Computed values

C solute at the bcc W Σ13 (510)[001] STGB, solute coverage of 1.3 nm⁻² by RPBE (remark: the same calculation in r2SCAN missed its lab check) => segregation energy at the most favorable segregation site, referenced to the lowest-energy bulk W site (negative means segregation is favorable) -2.76 eV